Calculated properties

According to BEEF-vdW on rev-vdW-DF2 geometries, an ordered monolayer of the alkyne C12H5F17 (R-C≡CH → RCC* + ½ H2, R = 1H,1H,2H,2H-perfluorodecyl) on bare (0001)-oriented ruthenium surface (surface density 3.17 molecules per nm², 2 in each cell) (remark: not checked against measurements) has an energy change per molecule on reaction of the gas with the uncoated surface (negative if energy is released) of -2.88 eV and a work function of the bare surface of 5.24 eV.

At the r²SCAN with HSE06 band edges level, C-site Er in orthorhombic Si₂CN₄ (space group Aea2, No. 41) (remark: the carriers may be the host's own; this method missed its lab check on levels) shows a zero-phonon line energy E_ZPL for capture of an electron by the defect with charge 0 of 2.94 eV, a relaxation energy for electron capture in charge state 0 of 1.23 eV and a full width at half maximum of the emission band at 300 K for electron capture at charge 0 of 0.71 eV.

At the transition-state theory on ωB97M-V//r²SCAN+rVV10 level, the reaction OH* + N2H4 → NHNH2* + H2O (surface group's replacement) on hydroxylated wurtzite ZnO(0001) surface with a bridging OH density of 5.6 nm⁻² (surface supercell of 1.08 nm²) (remark: not checked against measurements; a more strongly bound state lies off this path; the polar slab has an unscreened field; the product isn't quite the equation's; the products lie above the transition state) shows a lg(k/s⁻¹), adsorbed state → TS, at 100 °C of 9.6, a lg(k/s⁻¹), adsorbed state → TS, at 200 °C of 10.1, a lg(k/s⁻¹), adsorbed state → TS, at 300 °C of 10.5 and a lg(k/s⁻¹), adsorbed state → TS, at 400 °C of 10.8.

At the ωB97X-D3(BJ) level, the gas-phase abstraction Pt(CH3COCHCOCH3)2 + NH2 → Pt(CH3C(O)CHC(CH2)O)(CH3COCHCOCH3) + NH3 (acac: acetylacetonate) shows a q_Hirshfeld(Pt) in product 1 of 0.34 e, a N-H bond length in the second product (bond formed by the reaction) of 1.01 Å, a N-H Mayer BO (bond formed, product 2) of 1.00 and a net charge on N in the second product from Hirshfeld population analysis of -0.33 e.

According to B3LYP-D4/C-PCM, the first transition structure for H3O⁺-assisted scission of the Si-N bond of Si(CH3)(OH)2-NHSiH3, a molecular model of SiCN, by H3PO4 in water (3 further explicit waters, etchant at 1 mol/L, its parts already together, associative path; at this point: Si-O forms) has a d(Si–N) for the bond to the leaving group of 1.882 Å, an imaginary frequency (absolute value) of 74 cm-1, an interatomic distance r(Si-O) for the developing bond of 2.513 Å and an attack angle relative to the bond to the leaving group of 170 degrees.

At the LC-ωPBE-D3(BJ)/SMD//B3LYP-D4 level, the oxidative attack of H2O2 together with HF on the Si–Si bond of the silicon model cluster SiH2(OH)-SiH3 in water (3 additional explicit solvent waters, etchant standard state 1 mol/L, etchant pieces together from the start, non-lowest alternative, multistep oxidation) (remark: this method missed its lab check) shows a ΔG‡(25 °C, largest rise from reactants or any earlier minimum) of 128.6 kJ mol⁻¹.

According to HSE06, the B_C-Al_Si complex in 3C-silicon carbide (space group F-43m) (3C polytype, charge -1, spin 1/2, about C3v symmetry, nucleus: Si with 3 C at 1.89 to 1.91 Å and 1 B at 1.91 Å, 1.91 Å from the atom with the most spin, mean of 3 alike) has a N↑ − N↓ in the atom's Voronoi cell of 0.016 electrons, an integrated s spin density inside the atomic PAW sphere of -0.002 electrons, a PAW-sphere p spin population of the atom of -0.002 electrons and a d contribution to the site's PAW-sphere spin magnetisation of 0.010 electrons.

At the r²SCAN+rVV10 + spin-orbit coupling level, Hf atom occupying the B lattice site of a freestanding h-BN single layer (remark: depends on the cell's size; the electrons may not be bound; such values missed their lab check) shows a (0/-1) thermodynamic transition level above the valence band edge of 5.28 eV and an ε(0/-1) vs. vacuum of -0.76 eV.

At the GGA-PBEsol level, randomly distributed substitutional Re on Mo sites in molybdenum (Mo) (space group Im-3m) (c = 6.0/100 per lattice site) shows a density of 11.1 g cm⁻³ and a volumetric strain with respect to the ideal crystal with an equal number of sites (error bar of at least 0.5 percentage points) of -0.3 %.

According to r²SCAN, an O atom (bonded to 1 Ga and 2 Zn; 3.01 Å from the defect) at an O vacancy holding one H (charge -1; as H on metal; the missing O was bonded to 1 In, 1 Ga and 1 Zn; nearest metals Ga at 1.7 Å, In at 2.2 Å, Zn at 2.4 Å, Zn at 3.1 Å and Zn at 3.2 Å) in non-crystalline In–Ga–Zn oxide with [In]:[Ga]:[Zn] = 1:1:2 (remark: not checked against measurements; a learned potential made the glass; it may ionize in a larger cell; metals trap two of the electrons, and in HSE06 such forms are almost never as stable as charge +1; without the cell's charged background, about 0.2 eV higher per unit of positive charge; with the core hole its sign may differ) has an initial-state O 1s core-level binding energy shift relative to the O average in the defect-free film of -0.30 eV and a change in the atom's initial-state O 1s binding energy on introducing the defect of -0.02 eV.

At the GGA-PBEsol level, the band of the Si-O stretch of OH bonded to Si (4 modes per cell) at the reacting site before the step O-H* + Hf(NMe2)4 → O-Hf(NMe2)3* + HNMe2 on OH/NH-terminated β-Si3N4(0001) (6.0 OH nm⁻², 6.0 NH nm⁻²) (simulation cell of 1.5 nm²) shows an average length of the bonds undergoing the stretching vibration of 1.638 Å.

According to HSE06, Fe_Al in w-aluminum nitride (charge 0, spin 5/2, about C3v symmetry, nucleus: N with 4 Al at 1.89 to 1.90 Å, 3.07 Å from the atom with the most spin) has a ¹⁴N A-tensor eigenvalue of smallest magnitude of -0.17 MHz, a ¹⁴N HFC principal value Aii (second largest in magnitude) of -0.17 MHz, a largest-magnitude principal component of the nitrogen-14 hyperfine interaction of 0.57 MHz and a core contribution to A_iso(¹⁴N) of -0.08 MHz.

At the LAK on r²SCAN geometries level, an O atom (bonded to 1 In, 2 Ga and 1 Zn; 2.83 Å from the defect) at an O vacancy holding one H (charge -1; as H on metal; the missing O was bonded to 1 In and 2 Zn; nearest metals Zn at 1.6 Å, Zn at 1.8 Å, In at 1.8 Å, Zn at 2.8 Å and In at 2.9 Å) in amorphous In-Ga-Zn oxide (In:Ga:Zn = 1:1:4) (remark: such values missed their lab check; a learned potential made the glass; metals trap two of the electrons, and in HSE06 such forms are almost never as stable as charge +1) shows a ¹⁷O C_Q of 3.03 MHz.

At the PBEsol on r²SCAN geometries level, Fe on Si's site in Ti5Si3 (space group P63/mcm) (remark: not checked against measurements) shows a solution energy of Fe relative to bulk Fe and bulk Si of 2.37 eV.

According to PBEsol ΔSCF on r²SCAN+rVV10 geometries, a Ta atom (in Cl4Ta; bonded to 4 Cl, and to O of the surface) of the adsorbed product of the step O-H* + TaCl5 → O-TaCl4* + HCl on (0001)-oriented hexagonal La2O3 with a hydroxylated surface carrying 10.0 OH sites per nm² (surface concentration Γ = 0.83 nm⁻²) (remark: its lab check passed, but had no case like this; one of several forms of this termination; the surface is metastable, as it has a lower form; its calibration, in a metal, may not carry over; the product may have lower forms; a little less sure, as it converged slowly; less sure for a transition metal in a compound) has a BE(Ta 4f7/2) relative to E_vac of the surface prior to adsorption (single-line experimental calibration) of 30.51 eV.

According to r²SCAN+rVV10, the reaction Si-H* + AlMe3 → Si-Me* + AlHMe2 (ligand's swap with surface hydrogen) on Si(100)-(2×1), with one H on each dimer atom (1.18 nm² cell) has a change in the supercell dipole moment along the outward surface normal from the pre-reaction surface to the TS of 0.12 e Å, a Hirshfeld net atomic charge of the reacting silicon in the activated complex of 0.13 e, a Hirshfeld net atomic charge of the reacting hydrogen in the activated complex of -0.09 e, a Hirshfeld net atomic charge of the reacting aluminum in the activated complex of 0.40 e, a Hirshfeld net atomic charge of the reacting carbon in the activated complex of -0.21 e and a μ_after − μ_before for the surface in this step (per cell, outward component, without any gaseous product) of 0.11 e Å.

At the r²SCAN level, an H atom (neighbours Zn at 1.75 Å (which has 3 O), Ga at 1.76 Å (3 O); nearest O at 2.45 and 2.50 Å) at an O vacancy with one H 3.0 Å away (charge -1; as H on metal; the missing O was bonded to 2 Ga and 2 Zn; the metals nearest to the vacant site are Ga at 1.1 Å, Ga at 1.7 Å, Zn at 2.5 Å, Ga at 3.2 Å and Zn at 3.4 Å) in amorphous Ga-Zn oxide (Ga:Zn = 2:1) (remark: such values missed their lab check, which had only other elements; a learned potential made the glass; metals trap two of the electrons; includes a lasting rearrangement of the glass) shows a ²H quadrupolar coupling constant (C_Q) of 0.049 MHz and an asymmetry ηQ of the quadrupole coupling tensor of 0.58.

According to scalar-relativistic MP2, an isolated pair of neutral La and Re atoms (lowest electronic state found, classical scattering by the repulsive part of the potential, by centre-of-mass energy) (remark: not checked against measurements; less sure, as one determinant describes the pair poorly; far from CCSD(T), as second order isn't enough) has a transport cross section at 300 eV of 3.69 Å².

At the DD-RSH-CAM level, Li_i in HZO (HfZrO4) (space group P21) (chemically ordered alloy) (remark: the carriers may be the host's own; a lower state may be missing; a further charge may be stable; this method missed its lab check) shows an upper limit of the stable charge-state range of 1 e and a lower limit of the stable charge states of 0.00 e.

According to LAK + Landauer transport, Zn in the Σ = 5 (310) symmetric tilt boundary of fcc Al, tilt axis [001] (substitutional solute on the Al site, 3.96 atoms nm⁻²) (remark: the same calculation in r2SCAN missed its lab check on pure metals' clean boundaries; may not be converged) has a change in specific resistance relative to the clean grain boundary of 0.033 fΩ m², a resistance-area product of 0.383 fΩ m², an average electron reflection coefficient of 35.1 % and a conductance per area from the Landauer formula of 0.9155 ×10¹⁵ S/m².

According to ωB97M-V/SMD//B3LYP-D4, the intermediate species in Zn–Se bond rupture via HCl attack on Zn(OH)(H2O)2-SeH (a molecular model of ZnSe) in aqueous medium (3 further explicit waters, etchant at 1 mol/L, its parts already together, a path on which the metal first binds the new group; at this point: with the bond whole and a new group other than water on the metal) has a Zn-Se WBO (bond to leaving group) of 0.36, a q_IAO(central Zn) of 1.42 e, a leaving-selenium IAO charge of -0.76 e and a Zn-Cl WBO (newly formed bond) of 0.24.

According to r²SCAN+rVV10, a 2-atom Nb cluster on TiN(111), with a full layer of F in the places of the next N (lowest form found, including any reaction with the surface) (remark: it reacts with the surface, and a lower structure may well be missing; an idealized termination) has a r_min(Nb-Nb) within the cluster of 2.41 Å, a shortest distance to a surface F atom of 1.97 Å, a qB(cluster) of 1.22 e, a net Hirshfeld spin moment of the cluster of 0.0 μB and an adhesion energy relative to the free cluster frozen in its supported geometry (positive = bound) of 4.92 eV.

According to HSE06, the N_O-Ga_Zr complex in baddeleyite (zirconium oxide) (charge +1, spin 1/2, on the O site with 3 Zr at a mean 2.09 Å, about C1 symmetry, nucleus: O with 3 Zr at 2.11 to 2.22 Å, 2.73 Å from the atom with the most spin) (remark: this charge is never the stable one) has an oxygen-17 hyperfine interaction tensor eigenvalue closest to zero of -1.61 MHz, a ¹⁷O HFC principal value Aii (second largest in magnitude) of -1.92 MHz, a largest-magnitude principal value of the ¹⁷O hyperfine tensor of -13.0 MHz and a core contribution to the ¹⁷O Fermi contact term of 2.80 MHz.

At the GGA-PBEsol level, Mo diffusion along the coincidence interface of Ir(111) with Ti-terminated TiN(111) (matched at 16:13 surface cells, rotated by 13.9°, TiN strained by 0.8% and 0.8%) (remark: the same calculation in r2SCAN missed its lab check; an idealized interface; metastable, as the host can rebuild around the defect) shows an Arrhenius activation energy for diffusion along [-101], including any point-defect formation term of 4.48 eV, an Arrhenius activation energy for diffusion along [1-21], including any point-defect formation term of 4.48 eV, a change in diffusion activation energy from bulk to boundary (direction of lowest activation energy) of -0.48 eV and a segregation-corrected activation energy difference, Qgb + E_seg − Q_bulk (easiest direction) of -0.31 eV.